Calculated properties

Task: estimate the r²SCAN+rVV10 result for SrSe₃ (space group Pc).
Answer: second-order elastic constant C44 20.8 GPa, second-order elastic constant C55 10.0 GPa, second-order elastic constant C66 12.3 GPa, second-order elastic constant C15 -5.1 GPa, second-order elastic constant C25 1.8 GPa and second-order elastic constant C35 2.5 GPa

Task: estimate the r²SCAN result for Mg₅Au₂ (space group C2/c).
Answer: average QTAIM atomic volume of Mg 8.2 Å3 and average QTAIM atomic volume of Au 50.5 Å3

Task: estimate the r²SCAN result for BaAg₂SnTeS₃ (space group P1).
Answer: r2SCAN-calculated gap in the absence of spin-orbit effects 0.83 eV

Q: What does r²SCAN+rVV10 give for Ba3UZrS6 (space group R-3c)?
A: The ΔHf is -2.25 eV/atom.

Q: What does r²SCAN give for Zr4GeC2Sb (space group P-6m2)?
A: The Vzz at the Sb nucleus is -22.7 ×10²¹ V/m², the η of the EFG at Sb is 0.00, the abs(CQ) for Sb is 298 MHz and the highest Sb NQR frequency is 89.5 MHz.

Q: What does r²SCAN+rVV10 give for GeIrS3 (space group P21/m)?
A: The second-order elastic constant C46 is 3.1 GPa.

Q: What does r²SCAN give for Sc6Ru5Pt (space group Cmmm)?
A: The ΔHf is -0.74 eV/atom.

Q: What does r²SCAN+rVV10 give for Y(NO₃)₃ (yttrium trinitrate) (space group P2₁/c)?
A: The second-order elastic constant C46 is -0.6 GPa.

Q: What does r²SCAN+rVV10 give for OsCl₃F (space group Pmma)?
A: The CBM effective mass is 3.50 mₑ.

Q: What does r²SCAN give for InAlWO₆ (space group P-31c)?
A: The ΔHf is -2.45 eV/atom.

Q: What does r²SCAN give for Sc2Pd3In2 (space group R-3m)?
A: The plasma frequency ωp is 3.21 eV, the RMS Fermi velocity is 4.76 ×10⁵ m/s, the resistivity–mean free path product (ρλ) is 25.3 ×10⁻¹⁶ Ω m², the ħω_p,min is 2.80 eV, the largest principal value of ωp is 3.89 eV and the ρλ along the most favorable axis is 18.8 ×10⁻¹⁶ Ω m².

Task: estimate the r²SCAN shifted to the HSE06 gap result for Rb₂BaZn₂O₄ (space group C2/m).
Answer: n(0) 1.80, electronic dielectric constant 3.23, optical constant n at 589 nm 1.84, long-wavelength Δn 0.080, birefringence at 589 nm 0.087 and Abbe number Vd 25

Q: What does r²SCAN give for BaY₂PdO₅ (space group P4/mbm)?
A: The me* (∥ ab) is 7.3 mₑ and the electron effective mass along [001] is 2.0 mₑ.

Q: What does r²SCAN give for Ba₂InSn (space group P2₁/m)?
A: The volume per atom is 40.9 A^3/atom.

Q: What does r²SCAN+rVV10 give for ordered Sr₀.₅Ca₀.₅MgBi₂ (space group I4mm)?
A: The Fermi-level density of states is 0.22 per eV per atom.

Q: What does HSE give for YAuO2 (space group P63/mmc)?
A: The calculated bandgap is 3.65 eV.

Q: What does r²SCAN give for Cr₂Pd₄Pt₃ (space group C2/m)?
A: The plasma frequency ωp is 3.15 eV, the RMS Fermi velocity is 2.21 ×10⁵ m/s, the resistivity–mean free path product (ρλ) is 12.8 ×10⁻¹⁶ Ω m², the ħω_p,min is 2.94 eV, the largest principal value of ωp is 3.51 eV and the ρλ along the most favorable axis is 10.8 ×10⁻¹⁶ Ω m².

Q: What does r²SCAN+U give for Cu(VO)₂(PO₄)₂ (space group P2₁/c)?
A: The O 2p electron count per atom (filled states) is 5.0 and the DOS-weighted average of E − E_VBM over occupied O 2p states is -4.26 eV.

Task: estimate the r²SCAN result for ordered W₀.₂₅Mo₀.₇₅ (space group Pm-3n) (remark: metallic, and in good metals electrons carry most of the heat).
Answer: Wiedemann–Franz electronic thermal conductivity at 300 K 38 W m-1 K-1, B/G 2.45, speed of longitudinal sound waves 5.92 km/s, S-wave velocity VS 3.04 km/s, Debye sound velocity vD 3.41 km/s, T_Debye 403 K and κph,min 1.1 W m-1 K-1

Q: What does r²SCAN give for Zr₂GaAl₂ (space group Fdd2) (remark: metallic, and in good metals electrons carry most of the heat)?
A: The B/G is 1.50, the speed of longitudinal sound waves is 6.30 km/s, the S-wave velocity VS is 3.75 km/s, the Debye sound velocity vD is 4.15 km/s, the T_Debye is 468 K and the κph,min is 1.1 W m-1 K-1.

Task: estimate the r²SCAN+rVV10 result for RbZnPS₄ (space group P2₁/m).
Answer: Vzz at the Rb nucleus 1.29 ×10²¹ V/m², η of the EFG at Rb 0.61, abs(CQ) for Rb 4.17 MHz, highest Rb NQR frequency 2.21 MHz, Vzz at the Zn nucleus -4.98 ×10²¹ V/m² and η of the EFG at Zn 0.54

Task: estimate the r²SCAN result for LiMgIrO₄ (space group Imma).
Answer: CBM effective mass 8.30 mₑ

Task: estimate the r²SCAN+rVV10 result for In₂Ga₃As₃S₃ (space group Pmm2).
Answer: rigidity modulus 22.7 GPa, Young's modulus 58.4 GPa, ν 0.29, density ρ 4.69 g/cm^3, inverse volume compressibility 45.3 GPa and universal elastic anisotropy (AU) 2.2

Task: estimate the r²SCAN result for TlSm₂F₇ (space group Cmmm).
Answer: energy separation between the two highest valence bands 0.39 eV